Within PET-OMat-S (machine-learned potential), ZnHgSnGeP₄ (I-4, no. 82) is found to have a bulk modulus K of 63 GPa. Within PBEsol, HfNi₃ (Pm-3m, no. 221) is found to have a bulk modulus K of 201 GPa. Within PBEsol, WMoCo₂ (Cmmm, no. 65) is found to have a bulk modulus K of 295 GPa. InAl₄Sb₅ (I-4m2, no. 119) was studied in HSE06, where its bulk modulus K equals 54 GPa. Within PET-OMAD-S (machine-learned potential), InGaS2 (Pmn21) is found to have a bulk modulus K of 31 GPa. Within HSE06, LaAgMgAl4 (P4/mmm) is found to have a bulk modulus K of 65 GPa. Within PET-OMAD-S (machine-learned potential), Al₃AsSb₂ (P3m1, no. 156) is found to have a bulk modulus K of 54 GPa. Within PET-OMat-S (machine-learned potential), Ir₂CuAgAl₄ (C222, no. 21) is found to have a bulk modulus K of 169 GPa. BeZnS2 (Pmc21) was studied in SG4, where its bulk modulus K equals 88 GPa. ZnC2N2S2 (C2/m) was studied in LDA, where its bulk modulus K equals 28 GPa. Al₂SeSBr₂ (P-1, no. 2) was studied in rVV10 (remark: doubtful: it relaxed to a cell whose proportions differ from the given one's by over 8%), where its bulk modulus K equals 18 GPa. Within PBEsol, Pd₅SnAs (P4/mmm, no. 123) is found to have a bulk modulus K of 173 GPa. Within PET-OMat-S (machine-learned potential), La₂AlGaO₆ (R-3, no. 148) (remark: doubtful: the cell is unstable against strain in DFT) is found to have a bulk modulus K of 171 GPa. GeC3 (Imm2) was studied in PBEsol, where its bulk modulus K equals 262 GPa. Fr₂CuAgTiTe₄ (C222, no. 21) was studied in PET-MAD-S 1.6+D3(BJ) (machine-learned potential), where its bulk modulus K equals 24 GPa. Within MACE-MPA-0 (machine-learned potential), AgNaCdSiS4 (I-4) is found to have a bulk modulus K of 45 GPa. MgZn₃Se₄ (Amm2, no. 38) was studied in PBEsol, where its bulk modulus K equals 54 GPa. Sc3SeS2 (Cmcm) was studied in PBEsol, where its bulk modulus K equals 102 GPa. SrCaAsCl (R3m, no. 160) was studied in PET-OMat-S (machine-learned potential), where its bulk modulus K equals 29 GPa. Ga₄BP₅ (I-4, no. 82) was studied in PBEsol, where its bulk modulus K equals 97 GPa. Sc2CdO4 (R3m) was studied in MACE-MPA-0 (machine-learned potential), where its bulk modulus K equals 134 GPa. Within PET-OMat-S (machine-learned potential), Y₂Ga₂AlN₅ (R-3m, no. 166) is found to have a bulk modulus K of 171 GPa. NiAgCu₂ (P4mm, no. 99) was studied in MACE-MPA-0 (machine-learned potential), where its bulk modulus K equals 125 GPa. In₆N₃S₂O (C2/m, no. 12) was studied in SevenNet-l3i5 (machine-learned potential) (remark: doubtful: the cell is unstable against strain in DFT), where its bulk modulus K equals 92 GPa.